First-principles data

- W₂Se₃S (space group #8), (100) plane strained biaxially by -1.5%: r2SCAN+rVV10 (remark: doubtful) average electron effective mass 0.49 m₀